Compound  Space group  Functional  Remark  Mixing energy relative to Cd2Hg3S2Te3 and Zn2Hg3S2Te3 in the R3m structure [meV atom⁻¹]
ZnCd3Hg6S4Te6  Pm, #6  PBEsol  -  -8.059
Zn3CdHg6S4Te6  Pm, #6  PBEsol  doubtful: the cell and its end members may not have kept one structure  10.15